ωB97M-V//ωB97X-D3(BJ) predicts that the gas-phase dissociative ionization e⁻ + Mo(MeCp)(CO)2(NO) → Mo(CO)2(NO)⁺ + MeCp + 2 e⁻ (remark: not checked against measurements) has a thermodynamic threshold (T = 0 K) of 11.65 eV. rev-vdW-DF2 gives an ordered monolayer of the phosphonic acid C18H39O3P (R-PO(OH)2 → RPO3H* + ½ H2, R = octadecyl) on clean Cu(100) single-crystal surface (remark: not checked against measurements; a small difference, which magnifies errors; at one density or more, a proton has passed between the heads, so the equation gives their average form) a reaction energy per additional molecule as coverage goes from 4.51 to 5.26 nm⁻² (negative if favourable) of -3.0 eV. HSE06 on r²SCAN geometries predicts that a Zn atom (bonded to 4 O at 1.84 to 2.05 Å) in a-InGaZnO (In:Ga:Zn = 1:1:2) (defect-free, quenched sample 4) (remark: such values missed their lab check; a learned potential made the glass) has an electric quadrupole interaction constant C_Q(⁶⁷Zn) of -30.7 MHz. LAK on r²SCAN geometries gives a Ga atom (bonded to 4 O at 1.82 to 1.86 Å) in amorphous InGaZnO₄ with a low mass density of 5.24 g cm⁻³ (defect-free, quenched sample 4) (remark: such values missed their lab check; a learned potential made the glass) a quadrupole interaction constant C_Q of the ⁷¹Ga nucleus of 16.8 MHz.